We ran transition-state theory on r²SCAN+rVV10 on MoO2Cl2 adsorbed on a full inhibitor layer of butanethiol (bound by BuSH → C4H9S* + H*; 3.6 per nm²), less one molecule per cell, on clean CoSi2(111) whose top three atomic planes are Si, Co and Si, in that order (1.10 nm² surface unit cell, gas-phase pressure of 10 Pa) (remark: not checked against measurements; with estimated vibrations) and found that its log10 of the equilibrium fractional coverage by the intact molecule, ignoring reactions (400 °C) is 0.0.
We ran transition-state theory on r²SCAN+rVV10 on tetrakis(ethylmethylamido)hafnium adsorbed on H-terminated Si(110) (one H per top-layer Si atom) (1.25 nm² surface unit cell, gas-phase pressure of 10 Pa) (remark: not checked against measurements; crowded by its periodic images) and found that its log10 of the equilibrium fractional coverage by the intact molecule, ignoring reactions (250 °C) is -8.9.
When bis(ethylcyclopentadienyl)ruthenium adsorbed on Si0.5Ge0.5(100) with OH on each dimer's Si and H on its Ge, on alternate sides of the row (supercell area of 1.22 nm²) is calculated with transition-state theory on ωB97M-V//r²SCAN+rVV10 (remark: not checked against measurements; one random arrangement of the alloy), the Arrhenius activation energy of molecular desorption (250 °C) is 0.93 eV, the log10 of the rate constant of molecular desorption in s⁻¹ (150 °C) is 6.3, the log10 of the rate constant of molecular desorption in s⁻¹ (250 °C) is 8.5, the log10 of the rate constant of molecular desorption in s⁻¹ (350 °C) is 9.9 and the log10 of the rate constant of molecular desorption in s⁻¹ (450 °C) is 10.9.
When tetrakis(dimethylamido)hafnium adsorbed on a full inhibitor layer of (dimethylamino)trimethylsilane (bound by SiMe3(NMe2) → SiC5H14N* + ½ H2; 2.0 per nm²), less one molecule per cell, on Rh(111) (clean surface) (supercell area of 0.99 nm²) is calculated with transition-state theory on optB88-vdW//r²SCAN+rVV10 (remark: not checked against measurements; its electronic state is in doubt; r2SCAN+rVV10's magnetism here may be an artefact; with estimated vibrations), the Arrhenius activation energy of molecular desorption (250 °C) is 1.23 eV, the log10 of the rate constant of molecular desorption in s⁻¹ (150 °C) is 4.5, the log10 of the rate constant of molecular desorption in s⁻¹ (250 °C) is 7.3 and the log10 of the rate constant of molecular desorption in s⁻¹ (350 °C) is 9.2.
We ran transition-state theory on rev-vdW-DF2//r²SCAN+rVV10 on the reaction HfCp(NMe2)3 → Hf(C5H5)(NMe2)2* + NMe2* (HfCp(NMe2)3 = (cyclopentadienyl)tris(dimethylamido)hafnium) at a full inhibitor layer of octylphosphonic acid (bound by OctPO3H2 → PC8H18O3* + ½ H2; 5.4 per nm²), less one molecule per cell, on Cu(111) (clean surface) (1.48 nm² surface unit cell, gas-phase pressure of 10 Pa) (remark: not checked against measurements; a surface atom is drawn up, over an unknown barrier; from a constrained structure, not a true saddle; the final products' energy is unknown; the inhibitors move aside, over an unknown barrier; the reference layer relaxed to a lower form; with estimated vibrations) and found that its log10 of the net rate per site in s⁻¹, ignoring competing reactions (150 °C) is -58.6, its log10 of the net rate per site in s⁻¹, ignoring competing reactions (250 °C) is -48.4 and its log10 of the net rate per site in s⁻¹, ignoring competing reactions (350 °C) is -41.5.
We ran optB88-vdW//r²SCAN+rVV10 on the reaction Ru(EtCp)* + H2 → RuH* + EtCpH on methylated amorphous SiO2 (a model of SiOCH), with 2.8 Si-CH3 and 1.4 OH per nm², carrying the product of O-H* + Ru(EtCp)(NC4H4) → O-Ru(EtCp)* + pyrrole (supercell area of 1.45 nm²) (remark: not checked against measurements; from a constrained structure, not a true saddle; one patch of a glass that a learned potential made; the reference surface relaxed to a lower form; the slab may have a lower form) and found that its transition-state energy (relative to the separated reactants) is 0.68 eV.
When the reaction Ru(chd)(CO)2* + H2 → RuH(CO)2(chd·H)* on hydroxylated monoclinic ZrO2(-111), with 4.5 bridging OH per nm², carrying the product of Ru(chd)(CO)3 → Ru(chd)(CO)2* + CO (1.33 nm² surface unit cell, gas-phase pressure of 10 Pa) is calculated with transition-state theory on optB88-vdW//r²SCAN+rVV10 (remark: not checked against measurements; other bonds change too; the adsorbed and transition states count from slightly different forms of the surface; the path runs on past a lower product; the product can fall back, so it assumes a further step that takes 1 s; the reference surface relaxed to a lower form; the saddle may be that of another motion; with estimated vibrations), the log10 of the net rate per site in s⁻¹, ignoring competing reactions (150 °C) is -17.8, the log10 of the net rate per site in s⁻¹, ignoring competing reactions (250 °C) is -16.3, the log10 of the net rate per site in s⁻¹, ignoring competing reactions (350 °C) is -15.2 and the log10 of the net rate per site in s⁻¹, ignoring competing reactions (450 °C) is -14.5.
When the reaction O-H* + HfCl4 → O-HfCl3* + HCl at a full inhibitor layer of dichlorodimethylsilane (bound by SiMe2Cl2 + H* → SiC2H6Cl* + HCl; 3.3 per nm²) on amorphous HfO2 with 6.7 OH/nm² (1.19 nm² surface unit cell, gas-phase pressure of 10 Pa) is calculated with transition-state theory on HSE06-D3(BJ)//r²SCAN+rVV10 (remark: not checked against measurements; one patch of a glass that a learned potential made; with estimated vibrations), the Arrhenius activation energy of the reaction from the adsorbed state (250 °C) is 2.09 eV, the log10 of the rate constant of the reaction from the adsorbed state in s⁻¹ (250 °C) is -7.0, the log10 of the reverse rate constant in s⁻¹ (250 °C) is -1.5, the Arrhenius activation energy of desorption of the gaseous product (250 °C) is 0.19 eV, the log10 of the rate constant of desorption of the gaseous product in s⁻¹ (250 °C) is 12.4 and the log10 of the reaction probability per collision (250 °C) is -17.0.
We ran transition-state theory on ωB97M-V//r²SCAN+rVV10 on the reaction O-H* + AsH3 → O-AsH2* + H2 (with that O pulled off the surface in the product's settled form, so that the unit has no bond to the surface) on amorphous Al2O3 with 7.2 OH per nm² (1.11 nm² cell, gas at 10 Pa) (remark: r2SCAN+rVV10 missed its lab check on sticking probabilities; a lower path may exist; a product has no bond to the surface, and might desorb; includes a surface proton's move; one patch of a glass that a learned potential made; the slab has a lower form) and found that its log10 of the net rate per site in s⁻¹, ignoring competing reactions (150 °C) is -20.6, its log10 of the net rate per site in s⁻¹, ignoring competing reactions (250 °C) is -16.6, its log10 of the net rate per site in s⁻¹, ignoring competing reactions (350 °C) is -13.9 and its log10 of the net rate per site in s⁻¹, ignoring competing reactions (450 °C) is -11.9.
When the reaction Ru(cymene)(chd) → Ru(cymene)* + chd* (Ru(cymene)(chd) = (1,3-cyclohexadiene)(p-cymene)ruthenium) at a full inhibitor layer of acetylacetone (enol) (bound by Hacac → C5H7O2* + ½ H2; 3.4 per nm²) on bare TiN(100) (1.78 nm² cell, gas at 10 Pa) is calculated with transition-state theory on rev-vdW-DF2//r²SCAN+rVV10 (remark: not checked against measurements; a surface atom is drawn up, over an unknown barrier; from a constrained structure, not a true saddle; its electronic state is in doubt; the final products' energy is unknown; with estimated vibrations), the log10 of the net rate per site in s⁻¹, ignoring competing reactions (150 °C) is -81.1, the log10 of the net rate per site in s⁻¹, ignoring competing reactions (250 °C) is -66.1 and the log10 of the net rate per site in s⁻¹, ignoring competing reactions (350 °C) is -55.8.
When the reaction C5H9O* + H2 → C5H10O + H* at a full inhibitor layer of pivalic acid (bound by tBuCOOH → C5H9O* + O* + ½ H2; 2.6 per nm²) on Mo(110) (clean surface) (supercell area of 1.54 nm²) is calculated with optB88-vdW//r²SCAN+rVV10 (remark: r2SCAN+rVV10 missed its lab check on layers' densities and losses), the reaction energy (from the separated reactants to the adsorbed products) is -0.41 eV, the reaction energy (from the separated reactants to the separated products) is 1.82 eV, the reaction energy (from the separated reactants to the separated products, with the surface annealed) is 1.67 eV and the desorption energy of the gaseous product is 2.23 eV.
We ran transition-state theory on r²SCAN+rVV10 on the reaction Ge-H* + MoCl5 → Ge-MoCl4* + HCl on Ge(100) (2×1) reconstructed surface with every dimer atom capped by one H (1.28 nm² surface unit cell, gas-phase pressure of 10 Pa) (remark: this method missed its lab check on sticking probabilities) and found that its log10 of the reverse rate constant in s⁻¹ (250 °C) is 8.4 and its log10 of the reaction probability per collision (250 °C) is -0.9.
We ran HSE06-D3(BJ)//r²SCAN+rVV10 on the reaction O-[C4H12NSi]* + Ru(EtCp)2 → O-Ru(EtCp)* + [C4H12NSi]EtCp (Ru(EtCp)2 = bis(ethylcyclopentadienyl)ruthenium) at a full inhibitor layer of bis(dimethylamino)dimethylsilane (bound by SiMe2(NMe2)2 + H* → SiC4H12N* + C2H7N; 2.0 per nm²) on amorphous MoO3 with 4.1 OH per nm² (a model of molybdenum's native oxide) (1.46 nm² cell) (remark: not checked against measurements; one patch of a glass that a learned potential made) and found that its reaction energy (from the separated reactants to the separated products) is 3.18 eV.
When the reaction MoCl5 → MoCl4* + Cl* at a full inhibitor layer of butylsilane (bound by SiH3(nBu) → SiC4H11* + ½ H2; 4.7 per nm²) on W(110) (clean surface) (supercell area of 1.48 nm²) is calculated with r²SCAN+rVV10 (remark: other bonds change too; the inhibitors move aside, over an unknown barrier), the Bader charge of the reacting Mo atom at the transition state is 1.32 e and the Bader charge of the reacting Cl atom at the transition state is -0.60 e.
We ran HSE06-D3(BJ)//r²SCAN+rVV10 on the reaction Co(C5H5)* + H2 → CoH* + CpH on amorphous Si3N4 with 4.3 NH2 and 4.3 NH per nm², carrying the product of N-H* + CoCp2 → N-Co(C5H5)* + CpH (1.16 nm² cell) (remark: not checked against measurements; a bond of the adsorbed molecule is much longer than in the gas; includes a rearrangement of the surface; its edge-sharing tetrahedra may be unusually reactive; one patch of a glass that a learned potential made; the precursor's own reaction is doubtful; the reference surface relaxed to a lower form; the slab has a lower form) and found that its activation barrier (from the adsorbed state) is 0.90 eV.
We ran transition-state theory on rev-vdW-DF2//r²SCAN+rVV10 on the reaction Ru(EtCp)2 → C14H17Ru* + H* (by C-H scission; Ru(EtCp)2 = bis(ethylcyclopentadienyl)ruthenium) at a full inhibitor layer of acetone (bound by acetone → C3H5O* + ½ H2; 4.4 per nm²) on Ru(0001) (clean surface) (1.57 nm² surface unit cell, gas-phase pressure of 10 Pa) (remark: not checked against measurements; a spectator ligand has slipped on or left its metal; an unconfirmed saddle; assumes that the H is carried off; the inhibitors move aside, over an unknown barrier; with estimated vibrations) and found that its log10 of the net rate per site in s⁻¹, ignoring competing reactions (150 °C) is -26.5, its log10 of the net rate per site in s⁻¹, ignoring competing reactions (250 °C) is -21.8 and its log10 of the net rate per site in s⁻¹, ignoring competing reactions (350 °C) is -18.5.
We ran r²SCAN+rVV10 on the reaction O-H* + Hf(NMe2)4 → O-Hf(NMe2)3* + HNMe2 (Hf(NMe2)4 = tetrakis(dimethylamido)hafnium) at a full inhibitor layer of bis(dimethylamino)dimethylsilane (bound by SiMe2(NMe2)2 + H* → SiC4H12N* + C2H7N; 2.8 per nm²), less one molecule per cell, on (0001) surface of wurtzite CoO bearing 5.7 bridging OH groups per square nanometre, representing cobalt native oxide (supercell area of 1.40 nm²) (remark: not checked against measurements; from a constrained structure, not a true saddle) and found that its transition-state energy (relative to the separated reactants) is -0.47 eV and its activation barrier (from the adsorbed state) is 0.35 eV.
We ran transition-state theory on optB88-vdW//r²SCAN+rVV10 (no better than guessing on published processes) on the initial uptake of Mo(CO)6 with no inhibitor on bare Mo(110) versus α-cristobalite SiO2(101) with 4.9 NH2 per nm² (10 Pa precursor partial pressure) (remark: r2SCAN+rVV10 missed its lab check on sticking probabilities; first steps on ideal surfaces, not a film's selectivity; the slab has a lower form; this approach missed its lab check on selectivity; uptake on Mo(110) may be too high) and found that its log10 of the uptake rate on Mo(110) over that on aminated cristobalite (150 °C) is 10.2, its log10 of the uptake rate on Mo(110) over that on aminated cristobalite (250 °C) is 9.0 and its log10 of the uptake rate on Mo(110) over that on aminated cristobalite (350 °C) is 8.2.
When an inhibitor layer of trimethoxy(propyl)silane (bound by Si(nPr)(OMe)3 + H* → SiC5H13O2* + CH4O) on amorphous TiO2 with 4.1 OH per nm² (1.46 nm² cell) is calculated with HSE06-D3(BJ)//r²SCAN+rVV10 (remark: r2SCAN+rVV10 missed its lab check on layers' densities and losses; one patch of a glass that a learned potential made; sensitive to the site), the saturation coverage (until sites run out or further molecules gain over 0.9 eV less than the first) is 2.0 molecules per nm².
When the reaction Ru(tmm)(CO)3 → Ru(tmm)(CO)2* + CO* (Ru(tmm)(CO)3 = tricarbonyl(trimethylenemethane)ruthenium) at a full inhibitor layer of 3-hexyne (bound by hexyne → C6H9* + ½ H2; 3.0 per nm²), less one molecule per cell, on Pt(111) (clean surface) (supercell area of 1.67 nm²) is calculated with rev-vdW-DF2//r²SCAN+rVV10 (remark: not checked against measurements), the reaction energy (from the separated reactants to the adsorbed products) is -0.99 eV.
When the reaction MoF5* + H2 → MoHF4* + HF on amorphous WO3 with 4.1 OH per nm² (a model of tungsten's native oxide), carrying the product of MoF6 → MoF5* + F* (1.46 nm² surface unit cell, gas-phase pressure of 10 Pa) is calculated with transition-state theory on rev-vdW-DF2//r²SCAN+rVV10 (remark: not checked against measurements; a higher saddle may lie on the way; an unconfirmed saddle; one patch of a glass that a learned potential made; the precursor's own reaction is doubtful), the log10 of the net rate per site in s⁻¹, ignoring competing reactions (150 °C) is -16.8, the log10 of the net rate per site in s⁻¹, ignoring competing reactions (250 °C) is -13.1, the log10 of the net rate per site in s⁻¹, ignoring competing reactions (350 °C) is -10.7 and the log10 of the net rate per site in s⁻¹, ignoring competing reactions (450 °C) is -8.9.
We ran transition-state theory on rev-vdW-DF2//r²SCAN+rVV10 on bis(cyclopentadienyl)ruthenium adsorbed on amorphous InGaZnO4 with 6.9 OH per nm² (1.16 nm² cell, gas at 10 Pa) (remark: not checked against measurements; one patch of a glass that a learned potential made; the slab has a lower form) and found that its log10 of the equilibrium fractional coverage by the intact molecule, ignoring reactions (250 °C) is -5.3.
When the reaction RuCpEt(CO)2 → C9H9O2Ru* + H* (by C-H scission; RuCpEt(CO)2 = dicarbonyl(cyclopentadienyl)(ethyl)ruthenium) on disordered RuO2/Ru(0001) with 3.8 OH nm⁻², a stand-in for ruthenium's native oxide (1.57 nm² surface unit cell, gas-phase pressure of 10 Pa) is calculated with transition-state theory on rev-vdW-DF2//r²SCAN+rVV10 (remark: this method missed its lab check on sticking probabilities; its electronic state is in doubt; one patch of a glass that a learned potential made), the Arrhenius activation energy of the reaction from the adsorbed state (250 °C) is 0.48 eV, the log10 of the rate constant of the reaction from the adsorbed state in s⁻¹ (250 °C) is 8.5, the log10 of the reverse rate constant in s⁻¹ (250 °C) is 3.6 and the log10 of the forward rate per site in s⁻¹, ignoring the reverse reaction (250 °C) is 1.4.